Task: estimate the DFT (r2SCAN) result for trigonal La2Y3ScO9 (P3m1).
Answer: electron effective mass m* 1.70 mₑ

Task: estimate the hybrid DFT (HSE06) result for hexagonal CsScS2 (P63/mmc) (at p = 1.5 GPa).
Answer: electron effective mass m* 0.50 mₑ

Q: What does DFT (PBEsol) give for In4SiO8 (C2/m) (at 16 GPa)?
A: The electron effective mass m* is 0.21 mₑ.

Task: estimate the DFT (PBEsol) result for orthorhombic PbGe2SeTe2 (Immm) (remark: doubtful: the gap is so narrow that the bands may be inverted).
Answer: electron effective mass m* 0.10 mₑ

Task: estimate the DFT (r2SCAN) result for trigonal ordered Si0.5Ge0.5C (P3m1).
Answer: electron effective mass m* 0.38 mₑ

Task: estimate the AM05 result for scheelite-type CaSeO4.
Answer: electron effective mass m* 0.55 mₑ

Task: estimate the mBJ result for trigonal Sr3HfTiMnO9 (P3m1) (cell parameters taken from Ba3HfTiMnO9) (remark: doubtful).
Answer: electron effective mass m* 1.15 mₑ

Task: estimate the rev-vdW-DF2 result for trigonal Zr2SnSSe5 (P3m1) (remark: doubtful: the gap is so narrow that the bands may be inverted).
Answer: electron effective mass m* 0.42 mₑ

Task: estimate the DFT (r2SCAN) result for trigonal Ga5Al3Se7S (P3m1) (at p = 1 GPa).
Answer: electron effective mass m* 0.60 mₑ

Q: What does DFT (r2SCAN) give for cubic ThRhAs (F-43m) (cell parameters taken from ThRhSb) (remark: doubtful: the gap is so narrow that the bands may be inverted)?
A: The electron effective mass m* is 0.06 mₑ.

Task: estimate the hybrid DFT (HSE06) result for tetragonal Zr2SiGeO8 (I-4m2) (remark: doubtful: two programs disagree under PBEsol).
Answer: electron effective mass m* 1.67 mₑ

Q: What does DFT (LDA) give for K5CuAs2 (R-3m)?
A: The electron effective mass m* is 0.17 mₑ.